Calculated properties

formula  case  method  remark  isotropic ²⁹Si hyperfine coupling a [MHz]  axial ²⁹Si hyperfine coupling b (A∥ = a + 2b) [MHz]
4H-SiC  complex formed by a P atom occupying a Si lattice site and a Mg atom occupying a Si lattice site (P(Si)–Mg(Si)), 4H polytype, charge 0, spin 1/2, on the quasi-cubic site of Si and the quasi-cubic site of Si, about C1 symmetry, nucleus: Si with 4 C at 1.85 to 1.91 Å, 1.85 Å from the atom with the most spin  r2SCAN on HSE06 geometries  the isotropic part lacks core polarization  27.3  0.69
Si  complex formed by substitutional Te and substitutional Au (Te(Si)–Au(Si)), charge +1, spin 1, about C3v symmetry, nucleus: Si with 4 Si at 2.35 to 2.36 Å, 5.92 Å from the atom with the most spin, mean of 6 alike  r2SCAN on HSE06 geometries  the ground state is unsure; the isotropic part lacks core polarization  -12.1  -2.33